Calculated properties

At the hybrid DFT (HSE06) level, triclinic Cs2Al2O(AsO4)2 [P-1, no. 2] shows a calculated band gap of 5.91 eV.
According to hybrid DFT (HSE06), rutile CrO2 [P42/mnm] has a calculated band gap of 0.00 eV.
According to hybrid DFT (HSE06), LiTaMoO6 [P21212] has a calculated band gap of 4.86 eV.
According to hybrid DFT (HSE06), orthorhombic PbW2O7 [Fmm2, no. 42] has a calculated band gap of 1.31 eV.
According to hybrid DFT (HSE06), monoclinic NaGeTaO5 [C2/c, no. 15] has a calculated band gap of 5.17 eV.
According to r2SCANh, tetragonal Mg2CdZn2S5 [I-4m2, no. 119] has a calculated band gap of 3.44 eV.
According to DFT (r2SCAN), orthorhombic PaSiN3 [Pnma, no. 62] has a calculated band gap of 1.54 eV.
According to DFT (r2SCAN), Ge3VO8 [Pmmm] has a calculated band gap of 0.66 eV.
According to hybrid DFT (HSE06), orthorhombic HfTi2N3Cl3 [Pmmn, no. 59] has a calculated band gap of 1.97 eV.
According to hybrid DFT (HSE06), rhombohedral BiGeTe3 [R-3, no. 148] has a calculated band gap of 0.83 eV.
At the r2SCAN+U level, cubic CdMn3O4 [P-43m, no. 215] shows a calculated band gap of 0.50 eV.
At the hybrid DFT (HSE06) level, BaCdAsF [P4/nmm] shows a calculated band gap of 1.65 eV.